Computed values

Crystal; Space group; System; expt.; Method; Remark; Result
GaAl5As2Sb4; P3m1, trigonal; neutral gallium vacancy, supercell size: 48 atoms; -; r²SCAN; -; "mean outward shift of the defect site's first shell of neighbours -0.244 Å; largest shift of a host atom 0.259 Å"
(110)-oriented CaPd2Sb surface; Pnma, orthorhombic; 7.8 Å thick film; -; HSE06; -; density of states within about 0.2 eV of the Fermi level 0.489 states/eV per atom
Ca2Pt2GaSn3; Cm, monoclinic; -; -; GGA-PBEsol; -; "density of states within about 0.2 eV of the Fermi level 0.324 states/eV per atom; shear modulus (Hill average) 34.98 GPa; Young's modulus (Hill average) 90.69 GPa; Poisson's ratio (Hill average) 0.296; longitudinal speed of sound in a polycrystal 3.730 km/s; transverse speed of sound in a polycrystal 2.006 km/s"
CaCdI4; C2/m; sheet, 1 layer; -; HSEsol; -; electron effective mass 0.43 m_e
V4AgTe8; I-4m2, tetragonal; neutral vanadium self-interstitial, supercell size: 26 atoms; -; GGA-PBEsol; -; "density of states within about 0.4 eV of the Fermi level 0.730 states/eV per atom; spin polarisation near the Fermi level 15.71 %; net spin moment of the cell 13.51 μB; largest spin moment on one atom 1.991 μB"
scheelite YLF; -; -; a = 5.197, c = 10.735 Å; HSE06; -; "lattice constant a 5.176 Å; lattice constant c 10.74 Å"
(11-20)-oriented In2GaNSb2 surface; P3m1, trigonal; 4.1 Å thick film; -; GGA-PBEsol; -; surface energy 0.23 J/m2
Pb4Sn2Se5Te; P3m1, trigonal; indium replacing lead (site 1 of 4), 1 out of 12; -; HSE06; -; calculated gap between filled and empty levels 0.000 eV
barium hexafluorotitanate (BaTiF6); -; slab cut parallel to the (11-20) plane, with a thickness of about 7 Å; -; N12-SX; -; electron affinity 4.02 eV
(100)-oriented Fe2Pd8Al surface; C2/m, monoclinic; 13.2 Å thick film; -; GAM; doubtful: it includes the strain energy of another functional's geometry; surface energy 1.58 J/m2
Rb3RhH6; Fm-3m; Ba substituting for Rb (6-fold site), 1 in 12; -; r²SCAN; -; "calculated widest gap near the Fermi level 2.869 eV; calculated gap between filled and empty levels 0.000 eV"
Hf4MoPd3; P4/mmm; neutral Mo-on-Hf antisite (8-fold site), 32-atom cell, from the pure elements; -; r²SCAN; -; formation energy 1.66 eV